Simulation summary

Formula, Space group, System, Method, Remark, Surface energy per unit area [J m-2]
Mg3Y3Cu2Ga(10-10) surface, "P-62m, No. 189", film thickness 12.9 Å, r2SCAN, -, 1.27
TiIrPdCu(110) surface, "F-43m, No. 216", film thickness 6.4 Å, HSE06, doubtful: it includes the strain energy of another functional's geometry, 2.02
HfRu2Si2(100) surface, "I4/mmm, No. 139", film thickness 6.1 Å, r2SCAN, -, 2.50
SrNiAl2, Cmcm, "(001) surface, 10.7 Å film", r²SCAN+rVV10, -, 1.39
TiVO4(110) surface, "Pmma, No. 51", film thickness 7.9 Å, PBEsol, -, 1.03
Ti2Nb2CN3(110) surface, "P4/mmm, No. 123", film thickness 10.8 Å, r2SCAN, -, 1.40
SrAg2Al2(100) surface, "I4/mmm, No. 139", film thickness 4.3 Å, r2SCAN, -, 0.95
Mn6Ga5Al(010) surface, "Cmmm, No. 65", film thickness 17.1 Å, PBEsol, -, 1.76
Ca2Cu2Sn(010) surface, "C2/c, No. 15", film thickness 5.6 Å, LDA, doubtful: it includes the strain energy of another functional's geometry, 0.85
Ta2NbSiC4(11-20) surface, "P3m1, No. 156", film thickness 8.2 Å, PBEsol, -, 2.10
cubic Cs2AgFeCl6(110) surface, -, film thickness 7.1 Å, MACE-MPA-0 (machine-learned potential), not the ground state, 0.13
TiZn3(0001) surface, "P63/mmc, No. 194", film thickness 6.4 Å, HSE06, doubtful: it includes the strain energy of another functional's geometry, 1.52